Computed values

crystal & symmetry & functional & result \\
\hline
orthorhombic Cs₂LiTlBi₂ & Ibam, no. 72 & r²SCAN+rVV10 & average Bader volume per Cs atom 42.9 Å³; average Bader volume per Li atom 4.7 Å³; average Bader volume per Tl atom 30.3 Å³; average Bader volume per Bi atom 55.8 Å³ \\
monoclinic CrPSeS₃ & C2/m, no. 12 & r²SCAN+rVV10 & average Bader volume per Cr atom 10.2 Å³; average Bader volume per P atom 11.1 Å³; average Bader volume per Se atom 25.3 Å³; average Bader volume per S atom 26.3 Å³ \\
TmScO2Te & P21/m & r2SCAN & average Bader volume per Tm atom 13.6 Å³; average Bader volume per Sc atom 9.8 Å³; average Bader volume per O atom 13.2 Å³; average Bader volume per Te atom 41.1 Å³ \\
monoclinic BaSr₅Te₆ & C2/m, no. 12 & r²SCAN+rVV10 & average Bader volume per Ba atom 28.4 Å³; average Bader volume per Sr atom 20.9 Å³; average Bader volume per Te atom 54.0 Å³ \\
tetragonal Ti₃VRu₂ & P4/mmm, no. 123 & r2SCAN & average Bader volume per Ti atom 10.2 Å³; average Bader volume per V atom 17.2 Å³; average Bader volume per Ru atom 20.7 Å³ \\
hexagonal Zr₃PdCu₂Al₃ & P-62m, no. 189 & r2SCAN & average Bader volume per Zr atom 15.2 Å³; average Bader volume per Pd atom 28.6 Å³; average Bader volume per Cu atom 22.5 Å³; average Bader volume per Al atom 11.0 Å³ \\
triclinic Cs₃La(N₃)₆ & P-1, no. 2 & r2SCAN & average Bader volume per Cs atom 36.4 Å³; average Bader volume per La atom 18.7 Å³; average Bader volume per N atom 14.8 Å³ \\
monoclinic Li₃Mn₂NpSe₆ & C2/m, no. 12 & r2SCAN & average Bader volume per Li atom 3.9 Å³; average Bader volume per Mn atom 12.0 Å³; average Bader volume per Np atom 19.7 Å³; average Bader volume per Se atom 32.4 Å³ \\
monoclinic RbPaOSe₂ & P2₁/m, no. 11 & r²SCAN+rVV10 & average Bader volume per Rb atom 28.3 Å³; average Bader volume per Pa atom 19.8 Å³; average Bader volume per O atom 19.0 Å³; average Bader volume per Se atom 39.7 Å³ \\
tetragonal ordered Zr₀.₅Ti₁.₅Fe & P4/mmm, no. 123 & r2SCAN & average Bader volume per Zr atom 21.9 Å³; average Bader volume per Ti atom 11.9 Å³; average Bader volume per Fe atom 17.8 Å³ \\
Y3Pd4Sn4 & Immm & r2SCAN & average Bader volume per Y atom 16.4 Å³; average Bader volume per Pd atom 21.6 Å³; average Bader volume per Sn atom 25.6 Å³ \\
PdPt2Ag & P4/mmm & r2SCAN & average Bader volume per Pd atom 14.5 Å³; average Bader volume per Pt atom 16.9 Å³; average Bader volume per Ag atom 13.8 Å³ \\
garnet-type Sr₃Y₂Ge₃O₁₂ & - & r2SCAN & average Bader volume per Sr atom 16.3 Å³; average Bader volume per Y atom 12.2 Å³; average Bader volume per Ge atom 8.1 Å³; average Bader volume per O atom 15.3 Å³ \\
Bi3GaO6 & P21/c & r2SCAN & average Bader volume per Bi atom 17.6 Å³; average Bader volume per Ga atom 7.3 Å³; average Bader volume per O atom 13.1 Å³ \\
Ti4AgSi4 & C2/m & r2SCAN & average Bader volume per Ti atom 10.9 Å³; average Bader volume per Ag atom 18.4 Å³; average Bader volume per Si atom 18.8 Å³ \\
monoclinic ZrRhSi & P2₁/m, no. 11 & r2SCAN & average Bader volume per Zr atom 13.5 Å³; average Bader volume per Rh atom 18.7 Å³; average Bader volume per Si atom 15.7 Å³ \\
monoclinic RbCdVBr₆ & C2, no. 5 & r²SCAN+U+rVV10 & average Bader volume per Rb atom 29.4 Å³; average Bader volume per Cd atom 16.9 Å³; average Bader volume per V atom 10.4 Å³; average Bader volume per Br atom 38.7 Å³ \\
monoclinic K₂CuP₃S₉ & P2₁/c, no. 14 & r²SCAN+rVV10 & average Bader volume per K atom 22.4 Å³; average Bader volume per Cu atom 13.6 Å³; average Bader volume per P atom 10.2 Å³; average Bader volume per S atom 30.3 Å³ \\
monoclinic C₁₂H₁₄CdI₂N₂ & C2/c, no. 15 & r²SCAN+rVV10 & average Bader volume per N atom 12.9 Å³; average Bader volume per H atom 6.1 Å³; average Bader volume per Cd atom 19.6 Å³; average Bader volume per C atom 11.0 Å³; average Bader volume per I atom 52.2 Å³ \\
orthorhombic Ru₅PdGa₆ & Immm, no. 71 & r2SCAN & average Bader volume per Ru atom 16.3 Å³; average Bader volume per Pd atom 16.0 Å³; average Bader volume per Ga atom 10.9 Å³ \\
orthorhombic Zr₃Pd₃In₂Al & Amm2, no. 38 & r2SCAN & average Bader volume per Zr atom 15.0 Å³; average Bader volume per Pd atom 24.3 Å³; average Bader volume per In atom 20.9 Å³; average Bader volume per Al atom 10.3 Å³ \\
orthorhombic Ba₂Pt₅Ga₄ & Fmmm, no. 69 & r2SCAN & average Bader volume per Ba atom 24.7 Å³; average Bader volume per Pt atom 23.6 Å³; average Bader volume per Ga atom 14.9 Å³ \\
triclinic CsYGe₂Cl₈ & P-1, no. 2 & r²SCAN+rVV10 & average Bader volume per Cs atom 38.2 Å³; average Bader volume per Y atom 14.0 Å³; average Bader volume per Ge atom 20.6 Å³; average Bader volume per Cl atom 32.8 Å³ \\
monoclinic NbV₈Al₂ & C2/m, no. 12 & r2SCAN & average Bader volume per Nb atom 17.5 Å³; average Bader volume per V atom 13.7 Å³; average Bader volume per Al atom 15.4 Å³ \\
monoclinic NiPtP & P2₁/m, no. 11 & r2SCAN & average Bader volume per Ni atom 10.4 Å³; average Bader volume per Pt atom 17.5 Å³; average Bader volume per P atom 12.7 Å³ \\
orthorhombic Sc₂Ni₂Ga & Immm, no. 71 & r2SCAN & average Bader volume per Sc atom 11.4 Å³; average Bader volume per Ni atom 18.3 Å³; average Bader volume per Ga atom 19.4 Å³ \\
monoclinic KTi₂SbO₆ & C2/c, no. 15 & r2SCAN & average Bader volume per K atom 18.5 Å³; average Bader volume per Ti atom 8.6 Å³; average Bader volume per Sb atom 21.9 Å³; average Bader volume per O atom 17.8 Å³ \\
tetragonal Ca₅AgGa₄ & P4/mmm, no. 123 & r2SCAN & average Bader volume per Ca atom 14.9 Å³; average Bader volume per Ag atom 34.6 Å³; average Bader volume per Ga atom 33.8 Å³ \\
AgSb2F12 & P-1 & r²SCAN+rVV10 & average Bader volume per Ag atom 14.8 Å³; average Bader volume per Sb atom 8.3 Å³; average Bader volume per F atom 14.5 Å³ \\
tetragonal Y₄AsTe₃ & I4/mmm, no. 139 & r²SCAN+rVV10 & average Bader volume per Y atom 16.9 Å³; average Bader volume per As atom 36.0 Å³; average Bader volume per Te atom 39.9 Å³ \\
Cu2MgV2O8 & P21/c & r²SCAN+U & average Bader volume per Cu atom 10.3 Å³; average Bader volume per Mg atom 4.8 Å³; average Bader volume per V atom 7.4 Å³; average Bader volume per O atom 14.3 Å³ \\
NiRuGa2 & Fm-3m & r2SCAN & average Bader volume per Ni atom 11.9 Å³; average Bader volume per Ru atom 16.7 Å³; average Bader volume per Ga atom 11.2 Å³ \\